Computed values

triclinic C₁₀H₁₀O₄Te₂ (P-1), at a pressure of 1.5 GPa by evGW0@r2SCAN => theoretical minimum vertical band gap 4.914 eV
orthorhombic CdMgTe₂ (Amm2), +3% uniaxial deformation along [010] by DFT-HSE06 => theoretical minimum vertical band gap 2.088 eV, median photon energy hν for optical transitions 5.549 eV, ΔE vs. the undeformed cell 2.145 meV atom⁻¹, axial stress under uniaxial loading (tensile positive) 0.690 GPa
cubic GaSb (F-43m), keeping the InSb lattice by DFT-r2SCAN => polycrystalline shear modulus in the Voigt-Reuss-Hill approximation 23.81 GPa, Hill-averaged Young's modulus 48.32 GPa, elastic constant C11 43.13 GPa, elastic constant C12 3.32 GPa, elastic constant C44 26.84 GPa, aggregate compressional wave velocity VP 3.275 km/s [expt.: unstrained GaSb (cubic, F-43m): Young's modulus 76 GPa (298 K); unstrained GaSb (phase not stated): shear modulus 34.2 GPa (isotropic average)]
orthorhombic PbRb₂Te₂ (Ibam), (001) biaxial strain, ε = +1.5% by DFT-r2SCAN => electron band mass 1.02 m0
tetragonal AgYBa₂O₄ (P4/mmm), at a pressure of 10 GPa by DFT-HSE06 => length of lattice vector a 4.175 Å, lattice constant c 8.340 Å, mass density 6.115 g cm⁻³, average nearest-neighbor distance 2.212 Å, shortest center-to-vertex distance in the O coordination polyhedron 1.947 Å, longest center-to-vertex distance in the O coordination polyhedron 2.088 Å
C24F16N2 (P21/c) by r2SCAN+D3(BJ) => mass density 2.090 g cm⁻³, average nearest-neighbor distance 1.335 Å, length of lattice vector a 17.16 Å, unit-cell edge length b 6.994 Å, lattice constant c 8.217 Å, angle between the a and c axes of the conventional cell 92.32 deg
orthorhombic Ga₄Ni₂ScLu (Amm2) by DFT-HSE06 => theoretical band gap 0.00 eV
rhombohedral Ni₃Co₆NbTi₂ (R3m), (11-20) biaxial strain, ε = +1% by DFT-HSE06 => atomic volume 11.4 A^3/atom
tetragonal Pd₂FeMn (I4/mmm) by DFT-PBEsol (remark: not the ground state; doubtful: it relaxed to a cell whose proportions differ from the given one's by over 8%) => density of states within about 0.2 eV of the Fermi energy 0.933 states/eV per atom, ⟨vF⟩ 2.979 10⁵ m/s, spin polarization ratio near the Fermi energy -64.61 %, polycrystalline shear modulus in the Voigt-Reuss-Hill approximation 67.14 GPa, Hill-averaged Young's modulus 177.7 GPa, elastic constant C11 217.8 GPa
hexagonal Ag₃Cd (P6₃/mmc) by CHGNet 0.3.0 (machine-learned potential) => atomic volume 18.7 A^3/atom
monoclinic MoNb₂S₈ (C2/m) by DFT-r2SCAN => average distance from the S site to the atoms in its nearest-neighbour shell 2.410 Å
ScIrCoB2 (I-4m2) by DFT (LDA) => density of states within about 0.2 eV of the Fermi energy 0.477 states/eV per atom
Cu2ZnSiS4 (Pc) by revPBE0 => theoretical minimum vertical band gap 3.858 eV [expt.: Cu2ZnSiS4 (wurtz-stannite, Pmn21): smallest direct gap 3.32 eV (300 K)]
orthorhombic VLiNO (Pmmn) by DFT-PBEsol => mass density 4.430 g cm⁻³, average nearest-neighbor distance 1.972 Å, length of lattice vector a 2.829 Å, unit-cell edge length b 3.927 Å, lattice constant c 5.931 Å, mean bond length between the V site and its 6 nearest neighbours 1.973 Å
rhombohedral RuCa₃S₆ (R-3c) by r2SCAN-L (remark: doubtful: it includes the strain energy of another functional's geometry) => ΔEf -1.28 eV atom⁻¹
TaNbIr6 (P-6m2), +4.5% biaxial strain in the (0001) plane, other dimensions held by vdW-DF-C09 => density of states within about 0.2 eV of the Fermi energy 0.455 states/eV per atom
monoclinic LiSeAsS (Cm), (100) biaxial strain, ε = -1% by DFT-PBEsol (remark: doubtful) => hole effective mass (harmonic mean over directions) 0.217 m0
monoclinic Be₂Cd₃STe₄ (Cm) by OFR2 (remark: doubtful: it includes the strain energy of another functional's geometry) => ΔEf -0.49 eV atom⁻¹
rhombohedral NiNb₇ (R-3m), -1% uniaxial deformation along [11-20] by DFT-HSE06 => theoretical band gap 0.00 eV
tetragonal SnMo₆Si (P4/mmm) by MS0 => atomic volume 15.6 A^3/atom
tetragonal AlPd₇ (I4/mmm) by EAM (force field) (remark: without LO-TO splitting) => highest-frequency Γ mode without LO–TO splitting 274 cm^-1
TiNi4Au (F-43m), at 10 GPa by EAM (force field) => atomic volume 12.3 A^3/atom
trigonal In₄Co₆SnAu (P3m1) by MACE-MPA-0 (machine-learned potential) => bulk modulus K 87 GPa
tetragonal SnCuMn₂S₄ (I-42m) by DFT-PBEsol => atomic volume 20.4 A^3/atom